First-principles data

[PBEsol] Al4 Ge1 O8(001) surface (C2/m), 22.7 Å film: surface energy γ = 1.7 J m-2